crystal	symmetry	case	functional	remark	E_vac − EF [eV]	experiment
tetragonal hafnium(II) hydride	-	(100) facet, 6.9 Å film	DFT (r2SCAN)	-	3.15	-
ZnGeN2 (zinc germanium dinitride)	R-3m	(10-10) facet, 5.1 Å film	DFT (r2SCAN)	-	5.49	-
B2 CoAl	Pm-3m	(110) surface, 4.0 Å film	DFT (PBEsol)	-	4.79	-
Ge6SiC	P3m1	(11-20) facet, 7.6 Å film	DFT (PBEsol)	doubtful	4.43	-
4H-metallic silver	-	(0001) facet, 16.5 Å film	DFT (PBE)	-	4.29	Ag (Fm-3m): work function 4.74 eV
Co3Ru	P63/mmc	(0001) facet, 8.0 Å film	DFT (r2SCAN)	doubtful	5.00	-
NbWMo	Fmm2	(010) facet, 4.6 Å film	DFT (PBEsol)	-	4.58	-
Cu (copper)	-	slab cut parallel to the (111) plane, about 8 Å thick, with Al for the outermost Cu	DFT (r2SCAN)	-	4.04	-
Ga3SbS4	I4/mmm	(100) facet, 13.5 Å film	DFT-LDA	-	4.42	-
ordered Hf0.25Ti0.75	-	slab cut parallel to the (0001) plane, about 9 Å thick, with In for the outermost Hf	DFT (PBEsol)	-	4.39	-
TiTaSi2	P-6m2	(11-20) facet, 4.4 Å film	DFT (PBEsol)	-	3.59	-
TiOCl (titanium(III) oxide chloride)	Pmmn	2D sheet, 2 layers	r2SCAN+D3(BJ)	doubtful	5.09	-